First-principles data

Within r2SCAN+rVV10, a gain peak (mostly the antisymmetric C-H stretch of CH3 bonded to O; the higher in wavenumber of 2 such) in the infrared difference spectrum (after less before, reacting groups only, field normal to the surface, 20 cm-1 line width) of the step N-H* + Hf(MeCp)2Me(OMe) → N-Hf(MeCp)2(OMe)* + CH4 on β-Si3N4(0001) with 6.0 NH2 and 6.0 NH per nm² (1.5 nm² cell) (remark: such values missed their lab check in r2SCAN+rVV10; the product may have lower forms) is found to have a harmonic frequency ω of 3033 1/cm.